Simulation summary

self-supporting (101)-cut sheet of tetragonal anatase (I41/amd) TiO2 made up of 6 layers of cations, 2×1 cell, bare, 2 Sc_Ti + 1 V_O per 39 Å² cell, dopants in the second cation layer / r2SCAN+rVV10 (remark: this method missed its lab check) / segregation energy from the film's middle (negative if favorable): 0.031 eV per Sc
freestanding AlN thin film with (0001) orientation and 7 cation layers derived from the wurtzite structure (P63mc), 2 × 2, OH⁻ and H⁺ adsorbed on the positive and negative faces respectively, 3 of each per cell, 1 Sc for Al per 33 Å² cell in the outermost cation layer on the positive side / LDA on r2SCAN+rVV10 geometries (remark: the same calculation in r2SCAN+rVV10 missed its lab check; includes a lasting rearrangement of the host) / segregation energy from the film's middle (negative if favorable): -1.630 eV per Sc
freestanding HfO2 membrane with (100) faces and 6 cation layers, derived from the polar oIII polymorph (Pca2_1), polar axis ∥ c, uncapped, 1×2 cell, Hf-site Sc doping in the surface cation plane, 2 Sc and 1 O vacancy per 51 Å² / r2SCAN+rVV10 (remark: this method missed its lab check; the doped film is only metastable with the dopants in the middle; includes a rearrangement of a face with the dopants in the middle) / segregation energy from the film's middle (negative if favorable): -0.698 eV per Sc
freestanding (001)-oriented monoclinic Hf0.5Zr0.5O2 (P21/c) thin film with a thickness of 6 cation layers, Hf/Zr planar ordering, 2×1 surface supercell, bare, 2 Sc_Hf and 1 V_O per 53 Å² cell, dopants in the second cation layer at the face that was at the lower vacuum level before doping / PBEsol on r2SCAN+rVV10 geometries (remark: the same calculation in r2SCAN+rVV10 missed its lab check) / segregation energy from the film's middle (negative if favorable): -0.168 eV per Sc